| Crystal | System | Functional | Remark | Result |
|---|---|---|---|---|
| Ru(0001), with a quarter layer of O in hcp hollows (2×2) | reaction HfCl4 → HfCl3* + Cl*, 1.01 nm² cell | optB88-vdW//r2SCAN+rVV10 | not checked against measurements | reaction energy from the separated reactants to the adsorbed products, with the surface annealed -2.25 eV |
| Si(100) (2×1) surface with two H per dimer, one on each dimer atom | reaction Si-H* + SiH3(NiPr2) → Si-SiH3* + HNiPr2 (ligand exchange on a hydrogen-ended surface), 1.18 nm² surface cell | rev-vdW-DF2//r2SCAN+rVV10 | not checked against measurements | barrier height referenced to the adsorbed state 0.95 eV; transition-state energy relative to the separated reactants 0.50 eV; reverse activation energy from the adsorbed products 0.83 eV; overall kinetic barrier for reaction and desorption (largest cumulative climb between any state and a later one) 0.95 eV |